First-principles data

Calculations on the H-vacancy pair (H_i–V_N) in β-Si3N4 (space group P6_3/m, No. 176) (charge -3, spin 1/2, on the N site with 3 Si at a mean 1.74 Å, about Cs symmetry, nucleus: N with 3 Si at 1.68 to 2.06 Å, 2.06 Å from the atom with the most spin) with hybrid DFT (HSE06) yield an isotropic hyperfine parameter A_iso of ¹⁴N of 38.7 MHz, an axial part b of the ¹⁴N hyperfine interaction (A∥ = a_iso + 2b) of 1.83 MHz, a ¹⁴N quadrupole coupling constant e²qQ/h of -2.19 MHz, a nuclear quadrupole coupling asymmetry η of 0.36, a spin-up minus spin-down electron count in the atom's Voronoi cell of 0.054 electrons and a s-projected spin magnetization within the atom's PAW sphere of 0.012 electrons.

Calculations on B on Ga's site next to B on Ga's site in wurtzite GaN (space group P63mc) (charge +1, spin 1/2, about C1 symmetry, nucleus: N with 1 B at 1.64 Å and 3 Ga at 1.99 to 2.01 Å, 2.49 Å from the atom with the most spin) with DD-PBE0 on HSE06 geometries yield an isotropic hyperfine parameter A_iso of ¹⁴N of 16.3 MHz, an axial part b of the ¹⁴N hyperfine interaction (A∥ = a_iso + 2b) of 4.41 MHz, a ¹⁴N quadrupole coupling constant e²qQ/h of 0.91 MHz and a spin-up minus spin-down electron count in the atom's Voronoi cell of 0.083 electrons.